NiBeZn2S4 in I-42m by PET-OMat-S (machine-learned potential) (remark: without LO-TO splitting) → highest Γ-point phonon frequency 493 1/cm
hcp Ru, -1.6% isotropic strain within the (0001) plane by CHGNet 0.3.0 (machine-learned potential) (remark: without LO-TO splitting) → highest Γ-point phonon frequency 89 1/cm
trigonal Ge4 Ni7 Pt1 in P-3m1 by SevenNet-0 (machine-learned potential) (remark: without LO-TO splitting) → highest Γ-point phonon frequency 251 1/cm
monoclinic Al2 As5 Ga2 In3 N2 in Cm by PET-OMat-S (machine-learned potential) (remark: without LO-TO splitting) → highest Γ-point phonon frequency 642 1/cm